Computed values

When a neutral H interstitial in YSc2S3 (P-3m1) (24-atom cell) is calculated with HSE06, the density of states N(E) averaged over approximately E$_{F}$ ± 0.4 eV is 0.392 states/eV per atom.
When a thin film exposing the (010) face of AlCa$_{2}$Si (thickness ≈ 11 Å, indices referred to the ordered cell) is calculated with LDA, the density of states N(E) averaged over approximately E$_{F}$ ± 0.2 eV is 0.479 states/eV per atom.
We ran AM05 on Al$_{In}$ in In$_{2}$PtY$_{6}$ (#189) (site fraction 1/6) (remark: doubtful: it includes the strain energy of another functional's geometry) and found that its ΔE$_{sub}$ is 0.45 eV.
When Mn$_{3}$Ta$_{2}$Ge (#194) is calculated with HSE06, the density of states N(E) averaged over approximately E$_{F}$ ± 0.4 eV is 0.470 states/eV per atom, the spin polarisation in the vicinity of the Fermi level is -10.08 % and the maximum local spin moment is 2.783 Bohr magnetons.
We ran PBEsol on a thin film exposing the (100) face of CoSe$_{2}$ (around 9 angstroms thick, outermost selenium swapped out for sulfur) and found that its mean nearest-neighbour distance is 2.252 Å, its thickness excluding van der Waals radii is 7.109 Å and its nearest-neighbor distance between a substituted site and the rest of the film is 2.178 Å.
When Ca6ZnAl (I4/mmm) is calculated with SG4 (remark: doubtful: it includes the strain energy of another functional's geometry), the heat of formation is -0.09 eV/atom.
We ran PET-MAD-S 1.6+D3(BJ) (machine-learned potential) on K$_{2}$FrH$_{3}$ (#164) and found that its elastic modulus C$_{44}$ is 12.11 GPa, its Poisson's ratio from the Hill-averaged bulk and shear moduli is 0.224, its longitudinal sound speed in the polycrystalline material is 3.018 km/s, its S-wave velocity of the polycrystalline material is 1.800 km/s and its Debye temperature from elastic wave velocities is 199.9 K.
We ran PBEsol on the Cu$_{4}$Hf$_{3}$Si$_{2}$ (10-10) surface (#189) (10.8 Å thin film) and found that its electron work function is 3.59 eV.
We ran HSE06 on neutral V$_{S}$ (site 5 of 6) in Zn$_{5}$Cd$_{2}$S$_{6}$Se (#160) (42 atoms per supercell, pure elements as reference) and found that its energy of formation is 3.51 eV.
We ran HSE06 on neutral V$_{O}$ (3-fold site) in MnCa$_{2}$SbO$_{6}$ (#12) (40 atoms per supercell, pure elements as reference) (remark: not the ground state) and found that its energy of formation is 3.42 eV.
We ran v2-sregTM on the (010) surface of TiAl5 (C2/m) (8.5 Å film) and found that its density of states N(E) averaged over approximately E$_{F}$ ± 0.2 eV is 0.507 states/eV per atom.
We ran PBEsol on Sc substituting for Sr in SrH2O2 (Pnma) (1 in 8) (remark: doubtful: the cell isn't fully relaxed) and found that its calculated width of the largest electronic gap close to E$_{F}$ is 2.988 eV and its calculated highest occupied to lowest unoccupied eigenvalue gap is 0.000 eV.
When a (001) film of Zr3Se4 (about 12 Å thick, with S for the outermost Se) is calculated with r²SCAN, the electron work function is 4.72 eV.
We ran r²SCAN on Bi substituting for Si in Cu3Si (C2/m) (1 in 8) and found that its density of states N(E) averaged over approximately E$_{F}$ ± 0.4 eV is 0.292 states/eV per atom.
We ran PBEsol on Ga substituting for Ge (5-fold site) in Ca2Ir4InGe3 (C222) (1 in 9) and found that its density of states N(E) averaged over approximately E$_{F}$ ± 0.4 eV is 0.408 states/eV per atom.
We ran r2SCAN+rVV10 on Ni substituting for Ga in wolframite-type GaTaO4 (P2/c) (25% Ni) and found that its total spin moment per cell is 3 Bohr magnetons and its maximum local spin moment is 2.020 Bohr magnetons.
We ran HSE06 on PbSnRu (#46) and found that its heat of formation is 0.02 eV/atom.
We ran r²SCAN on P$_{Si}$ in C40 WSi$_{2}$ (site fraction 1/18) and found that its unit-cell parameter a is 4.576 Å, its c-axis lattice parameter is 6.630 Å, its average nearest-neighbor distance at the 10-coordinate dopant site is 2.618 Å and its relative change in volume per atom is 0.190 %.
When a neutral Pb-on-Fe antisite in LiFePb2O6 (R3) (40-atom cell) is calculated with PBEsol, the density of states N(E) averaged over approximately E$_{F}$ ± 0.4 eV is 0.253 states/eV per atom, the spin polarisation in the vicinity of the Fermi level is -51.30 %, the total spin moment per cell is 3.507 Bohr magnetons and the maximum local spin moment is 1.262 Bohr magnetons.
When SnSeO$_{5}$ (#15) is calculated with PBEsol, the Debye temperature from elastic wave velocities is 330.1 K.
We ran LDA on neutral V$_{S}$ (site 2 of 4) in a sheet of ordered Hf$_{0.8}$Zr$_{0.2}$S$_{1.6}$Te$_{0.4}$ (supercell size: 30 atoms) and found that its ionization energy is 5.17 eV.
When Sn$_{Al}$ (8-fold site) in Al$_{3}$AgCo (#156) (site fraction 1/18) is calculated with PBEsol, the density of states N(E) averaged over approximately E$_{F}$ ± 0.4 eV is 0.296 states/eV per atom.
We ran r²SCAN on a neutral B interstitial in Pt2Cu3 (C2/m) (30-atom cell) and found that its density of states N(E) averaged over approximately E$_{F}$ ± 0.4 eV is 0.492 states/eV per atom.
When a neutral Cu interstitial in TlMnVCl6 (P312) (27-atom cell, from the pure elements) is calculated with r²SCAN (remark: doubtful: the reference from which the result counts may be unsound), the energy of formation is -0.07 eV.
We ran BEEF-vdW on the Zn$_{3}$CuHf$_{4}$ (1 1 0) surface (#123) (9.1 Å thin film) (remark: doubtful: it includes the strain energy of another functional's geometry) and found that its E$_{surf}$ is 1.81 J/m^2.
When the Pt$_{4}$Rh$_{4}$W (1 0 0) surface (#139) (8.2 Å thin film) is calculated with PBEsol, the electron work function is 5.26 eV.
We ran PET-MAD-S 1.6 (machine-learned potential) on ZnTi$_{6}$Te$_{2}$ (#189) and found that its mean atomic volume is 17.9 Å3/atom.
We ran HSE06 on ZnBe$_{2}$Se$_{3}$ (#9) and found that its separation of the closest pair of atoms is 2.216 Å.
We ran r²SCAN on AgRhF$_{6}$ (#148) and found that its unit-cell parameter a is 5.042 Å and its c-axis lattice parameter is 14.52 Å.
When neutral V$_{Si}$ (site 2 of 2) in ordered Sn$_{0.6}$Si$_{0.4}$ (#74) (30-site supercell, μ_Sn at the Sn-rich limit) is calculated with r²SCAN, the energy of formation is 2.39 eV.
When the Cu$_{4}$MgP$_{2}$ (0 0 1) surface (#136) (7.4 Å thin film) is calculated with HSEsol (remark: doubtful), the electron work function is 5.46 eV.
When the SnCuZr (11-20) surface (#186) (4.4 Å thin film) is calculated with HISS, the calculated VBM–CBM gap is 0.00 eV.